DFT results

* Li₂Al₂SSe₃ in C2: DFT (PBEsol) total (electronic + ionic) dielectric constant 7.4
* black orthorhombic CsPbI₃, -2.4% strain along [100], no Poisson relaxation: CHGNet 0.3.0+D3(BJ) (machine-learned potential) (remark: without LO-TO splitting) highest optical phonon frequency at Γ 94 cm^-1
* BP in P6₃/mmc: DFT (r2SCAN) volumetric mass density 3.369 g/cm³, average nearest-neighbor distance ⟨dNN⟩ 2.176 Å, lattice parameter along the a axis 3.075 Å, lattice constant c 5.028 Å, min. NN distance for B 2.176 Å; vs experiment: BP (F-43m): density = 2.971 g/cm³
* CsTaF₃ in Pm-3m, at the lattice parameters of CsVF₃: PBEsol+D3(BJ)-ATM (remark: doubtful: a missing or small moment may come from starting with too little spin, or none) average DOS within approximately ±0.4 eV of the Fermi level 0.767 states/eV per atom
* Li5BrI4 in I4/mmm: PET-MAD-S 1.6 (machine-learned potential) second-order elastic constant C44 16.07 GPa, Poisson's ratio (Hill) 0.230, longitudinal wave velocity of the polycrystalline aggregate 3.151 km/s, aggregate shear-wave velocity VS 1.865 km/s, Debye characteristic temperature from elastic data 208.2 K
* YNiB2 in Amm2: DFT (r2SCAN) V/N 13.6 A^3/atom
* RuRhPtAl₃ in Amm2, (001) plane strained biaxially by +3%, remaining dimensions unchanged: DFT (r2SCAN) average DOS within approximately ±0.2 eV of the Fermi level 0.227 states/eV per atom, ΔE vs. the undeformed cell 34.78 meV/atom, average in-plane stress (tensile positive) 12.71 GPa
* CsTlHfF₆ in P312: AM05 direction-averaged optical dielectric constant 2.169, isotropically averaged refractive index n(λ → ∞) 1.473, birefringence n∥ − n⊥ relative to the optic axis -0.086
* ZrZn5 in Cmmm: hybrid DFT (HSE06) V/N 16.2 A^3/atom
* La₂ScAu in P4mm: PET-OMat-S (machine-learned potential) Voigt–Reuss–Hill shear modulus 19.06 GPa, Hill-averaged Young's modulus 49.08 GPa, second-order elastic constant C11 68.64 GPa, second-order elastic constant C12 26.48 GPa, second-order elastic constant C13 31.49 GPa, second-order elastic constant C33 40.57 GPa
* SrCaAu2Zn in Imm2: DFT (PBEsol) (remark: without LO-TO splitting) highest optical phonon frequency at Γ 163 cm^-1
* Sc₄Co in I4/m, (100) biaxial strain, ε = +1%: hybrid DFT (HSE06) average DOS within approximately ±0.2 eV of the Fermi level 0.766 states/eV per atom, ΔE vs. the undeformed cell 0.388 meV/atom, average in-plane stress (tensile positive) 0.643 GPa
* TaMo₄ in I4/m, (001) plane strained biaxially by +3.6%, remaining dimensions unchanged: CHGNet 0.3.0 (machine-learned potential) lowest Γ-point phonon frequency excluding acoustic modes (imaginary reported as negative) 42.86 cm^-1
* Lu₃InS in Pm-3m: DFT (r2SCAN) V/N 24.8 A^3/atom
* AgHg₂InS₄ in I-42m: hybrid DFT (HSE06) calculated bandgap 0.92 eV
* Ir₂Cd₃ in P-3m1: DFT (r2SCAN) volumetric mass density 12.44 g/cm³, average nearest-neighbor distance ⟨dNN⟩ 2.694 Å, lattice parameter along the a axis 4.519 Å, lattice constant c 5.444 Å, average distance from the Cd site to the atoms in its nearest-neighbour shell 2.939 Å